The reaction Ru(PhEt)(Et-chd·H)* + H2 → RuH(PhEt)* + Et-chd·H2 on methylated amorphous SiO2 (a model of SiOCH), with 2.8 Si-CH3 and 1.4 OH per nm², carrying the product of O-H* + Ru(PhEt)(Et-chd) → O-Ru(PhEt)(Et-chd·H)* (at a gas pressure of 10 Pa, in a 1.45 nm² simulation cell) was studied in transition-state theory on HSE06-D3(BJ)//r²SCAN+rVV10 (remark: not checked against measurements; a higher saddle may lie on the way; a lower path may exist; an unconfirmed saddle; its electronic state is in doubt; one patch of a glass that a learned potential made; the slab may have a lower form; with estimated vibrations), where its log10 of the first-order rate constant for reaction of the adsorbed species, in s⁻¹, at 250 °C equals -3.1.